Computed values

Q: What does r²SCAN+D3(BJ) give for zinc monoxide (ZnO) (P6₃/mmc)?
A: The relative energy vs. the sphalerite-type polymorph is 288.9 meV/atom.

Q: What does GGA-PBE give for wurtzite indium monophosphide (remark: doubtful: it includes the strain energy of another functional's geometry)?
A: The relative energy vs. the sphalerite-type polymorph is 5.99 meV/atom.